DFT results

r2SCAN+rVV10 run on triclinic C24H20N2O12 in P-1 finished: elastic constant C11 = 20.0 GPa, elastic constant C12 = 13.0 GPa, elastic constant C13 = 16.0 GPa, elastic constant C22 = 137 GPa, elastic constant C23 = 20.6 GPa, elastic constant C33 = 28.7 GPa
r2SCAN+rVV10 run on monoclinic AsP3 in Cm finished: P–P nearest-neighbor distance = 2.23 Å, minimum arsenic–phosphorus bond distance d_min = 2.33 Å
r2SCAN+rVV10 run on tetragonal Al2MgTe4 in P-42m finished: E_form = -0.67 eV per atom
r2SCAN+rVV10 run on monoclinic Np2AgI8 in C2/m finished: saturation magnetization = 0.20 T, degree of spin polarisation at the Fermi energy = 95 %